Calculated properties

PBEsol run on Si6C5Ge (space group P1), neutral C antisite on the Si site (C_Si) (site 3 of 6), 36-atom host supercell finished: mean outward relaxation of the nearest neighbours around the defect = -0.254 Å, largest displacement of a host atom = 0.273 Å
PBE run on Cd4SSeTe2 (space group R3m), neutral Se vacancy (V_Se), 32-atom host supercell finished: mean outward relaxation of the nearest neighbours around the defect = -0.107 Å, largest displacement of a host atom = 0.916 Å
PBEsol run on ordered Sn0.125Si0.875 (space group Cm), neutral Sn vacancy (V_Sn), 32-atom host supercell finished: mean outward relaxation of the nearest neighbours around the defect = -0.372 Å, largest displacement of a host atom = 0.575 Å
PBE run on Li2AgAlN2 (space group Pmn2_1), neutral Ag vacancy (V_Ag), 24-atom host supercell finished: mean outward relaxation of the nearest neighbours around the defect = -0.230 Å, largest displacement of a host atom = 1.987 Å
LDA run on ordered Ta0.5Nb0.5C (space group P4/mmm), neutral Nb vacancy (V_Nb), 32-atom host supercell finished: mean outward relaxation of the nearest neighbours around the defect = 0.009 Å, largest displacement of a host atom = 0.065 Å
PBE run on TiNb2CN2 (space group I4mm), neutral N vacancy (next to 2 Nb and 4 Ti), 30-atom cell finished: mean outward relaxation of the nearest neighbours around the defect = 0.098 Å, largest displacement of a host atom = 0.136 Å
LDA run on ordered Si0.5Ge0.5 (space group P3m1), neutral Si vacancy (V_Si) (site 1 of 6), 48-atom host supercell finished: mean outward relaxation of the nearest neighbours around the defect = -0.167 Å, largest displacement of a host atom = 0.381 Å
r2SCAN run on TiTaSi4 (space group F222), neutral Ti vacancy (V_Ti), 36-atom host supercell finished: mean outward relaxation of the nearest neighbours around the defect = -0.029 Å, largest displacement of a host atom = 0.145 Å